Computed values

Q: What does HSE06 + SOC give for Al0.25In0.75As/Al0.6875Ga0.3125As0.8125Sb0.1875, coherently strained to (110)-oriented InP?
A: The conduction band step from Al0.25In0.75As to Al0.6875Ga0.3125As0.8125Sb0.1875 is 0.549 eV, the valence band step from Al0.6875Ga0.3125As0.8125Sb0.1875 to Al0.25In0.75As is 0.026 eV, the calculated band gap of Al0.25In0.75As is 0.900 eV and the calculated band gap of Al0.6875Ga0.3125As0.8125Sb0.1875 is 1.476 eV.

Task: estimate the a dielectric-dependent hybrid + SOC result for BiGa0.25Al0.75O3/LaGaO3, coherently strained to (001)-oriented BiGa0.25Al0.75O3 (remark: this method failed a lab check: barrier for electrons).
Answer: conduction band step from BiGa0.25Al0.75O3 to LaGaO3 1.284 eV

Q: What does HSE06 + SOC give for AlP0.0625As0.9375/GaP0.0625As0.9375, coherently strained to (001)-oriented GaAs?
A: The conduction band step from AlP0.0625As0.9375 to GaP0.0625As0.9375 is -0.036 eV, the valence band step from GaP0.0625As0.9375 to AlP0.0625As0.9375 is -0.597 eV, the calculated band gap of AlP0.0625As0.9375 is 1.987 eV and the calculated band gap of GaP0.0625As0.9375 is 1.354 eV.

Task: estimate the a dielectric-dependent hybrid + SOC result for β-Al1.5In0.25Ga0.25O3/β-Ga0.5Al1.5O3, coherently strained to (010)-oriented β-Al1.25Ga0.75O3.
Answer: conduction band step from β-Al1.5In0.25Ga0.25O3 to β-Ga0.5Al1.5O3 0.610 eV, calculated band gap of β-Al1.5In0.25Ga0.25O3 6.444 eV and calculated band gap of β-Ga0.5Al1.5O3 7.003 eV

Task: estimate the a dielectric-dependent hybrid + SOC result for PbZrO3/BaGeO3, coherently strained to (001)-oriented NdScO3 (remark: this method failed a lab check: barrier for electrons).
Answer: conduction band step from PbZrO3 to BaGeO3 -2.250 eV

Task: estimate the HSE06 + SOC result for InP/In0.5Ga0.5As0.875P0.125 on InP(001).
Answer: conduction band step from InP to In0.5Ga0.5As0.875P0.125 -0.225 eV, valence band step from In0.5Ga0.5As0.875P0.125 to InP -0.412 eV, calculated band gap of InP 1.384 eV and calculated band gap of In0.5Ga0.5As0.875P0.125 0.747 eV

Task: estimate the HSE06 + SOC result for ZnTe0.625S0.375/CdSe0.25S0.75, coherently strained to (001)-oriented InP.
Answer: conduction band step from ZnTe0.625S0.375 to CdSe0.25S0.75 -0.957 eV, valence band step from CdSe0.25S0.75 to ZnTe0.625S0.375 0.954 eV, calculated band gap of ZnTe0.625S0.375 1.851 eV and calculated band gap of CdSe0.25S0.75 1.848 eV

Task: estimate the HSE06 + SOC result for Al0.375Ga0.625As0.8125Sb0.1875/In0.5625Al0.125Ga0.3125As, coherently strained to (001)-oriented InP.
Answer: conduction band step from Al0.375Ga0.625As0.8125Sb0.1875 to In0.5625Al0.125Ga0.3125As -0.508 eV, valence band step from In0.5625Al0.125Ga0.3125As to Al0.375Ga0.625As0.8125Sb0.1875 0.129 eV, calculated band gap of Al0.375Ga0.625As0.8125Sb0.1875 1.149 eV and calculated band gap of In0.5625Al0.125Ga0.3125As 0.771 eV

Q: What does a dielectric-dependent hybrid + SOC give for β-Al0.25Ga1.75O3/β-Al0.25In0.25Ga1.5O3 on β-Al0.25Ga1.75O3(−201)?
A: The conduction band step from β-Al0.25Ga1.75O3 to β-Al0.25In0.25Ga1.5O3 is -0.109 eV, the calculated band gap of β-Al0.25Ga1.75O3 is 5.306 eV and the calculated band gap of β-Al0.25In0.25Ga1.5O3 is 5.080 eV.

Task: estimate the a dielectric-dependent hybrid + SOC result for CaTi0.25Zr0.75O3/YScO3, coherently strained to (001)-oriented CaTi0.25Zr0.75O3 (remark: this method failed a lab check: barrier for electrons).
Answer: conduction band step from CaTi0.25Zr0.75O3 to YScO3 2.012 eV

Q: What does HSE06 + SOC give for Si0.53125Ge0.34375Sn0.125/Ge, coherently strained to (110)-oriented Ge?
A: The conduction band step from Si0.53125Ge0.34375Sn0.125 to Ge is 0.170 eV, the valence band step from Ge to Si0.53125Ge0.34375Sn0.125 is -0.240 eV, the calculated band gap of Si0.53125Ge0.34375Sn0.125 is 0.786 eV and the calculated band gap of Ge is 0.716 eV.

Q: What does HSE06 + SOC give for Al0.6875Ga0.3125As0.3125Sb0.6875/Ga0.5Al0.5Sb, coherently strained to (001)-oriented Al0.8125Ga0.1875Sb?
A: The conduction band step from Al0.6875Ga0.3125As0.3125Sb0.6875 to Ga0.5Al0.5Sb is 0.132 eV, the valence band step from Ga0.5Al0.5Sb to Al0.6875Ga0.3125As0.3125Sb0.6875 is -0.113 eV, the calculated band gap of Al0.6875Ga0.3125As0.3125Sb0.6875 is 1.152 eV and the calculated band gap of Ga0.5Al0.5Sb is 1.171 eV.

Q: What does HSE06 + SOC give for ZnTe0.875S0.125/GaSb, coherently strained to (110)-oriented GaSb (remark: this method failed a lab check: barrier for electrons)?
A: The conduction band step from ZnTe0.875S0.125 to GaSb is -0.312 eV.

Task: estimate the HSE06 + SOC result for CdTe0.625Se0.375/CdTe, coherently strained to (001)-oriented CdTe.
Answer: conduction band step from CdTe0.625Se0.375 to CdTe 0.315 eV, valence band step from CdTe to CdTe0.625Se0.375 -0.109 eV, calculated band gap of CdTe0.625Se0.375 1.061 eV and calculated band gap of CdTe 1.266 eV

Task: estimate the HSE06 + SOC result for Ge/Si0.59375Ge0.28125Sn0.125, coherently strained to (110)-oriented Ge.
Answer: conduction band step from Ge to Si0.59375Ge0.28125Sn0.125 -0.183 eV, valence band step from Si0.59375Ge0.28125Sn0.125 to Ge 0.293 eV, calculated band gap of Ge 0.716 eV and calculated band gap of Si0.59375Ge0.28125Sn0.125 0.826 eV

Task: estimate the a dielectric-dependent hybrid + SOC result for β-Ga1.5Al0.5O3/β-Ga0.5Al1.5O3, coherently strained to (001)-oriented β-Al1.25Ga0.75O3.
Answer: conduction band step from β-Ga1.5Al0.5O3 to β-Ga0.5Al1.5O3 1.017 eV, calculated band gap of β-Ga1.5Al0.5O3 5.703 eV and calculated band gap of β-Ga0.5Al1.5O3 6.972 eV